First-principles data

Crystal; Space group; Theory; Remark; Magnetic moment per atom [μ_B/atom]
iron disilicide; P4/mmm; r2SCAN; the magnetic order is undecided; 0.0
FNbO₁₂P₂Ta₂; P2₁/c; r2SCAN+rVV10; -; 0.0
O₅Si₂Sn; P2₁/c; r2SCAN; -; 0.0
Cu₂NbRbS₂Se₂; Ama2; HSE06; -; 0.0
Ag₃Ga₄Mg₈Se₁₆Tl; Imm2; HSEsol; -; 0.0
NaS₃Th₂; P-3m1; r2SCAN; -; 0.0
PbHfO3; R-3c; r2SCAN+U; -; 0.0
antiperovskite BiNSr₃; -; r2SCAN; -; 0.0
BaCs₂O₇Ta₂; I4/mmm; r2SCAN+rVV10; -; 0.0
BaO₄Tb₂; P2₁/m; r2SCAN; 4f moments left out; 0.0
AuCu₂₄Dy₄Na₃O₃₂; Im-3; r2SCAN+U; 4f moments left out; 0.0
NaUVO6; P21/c; r2SCAN; -; 0.0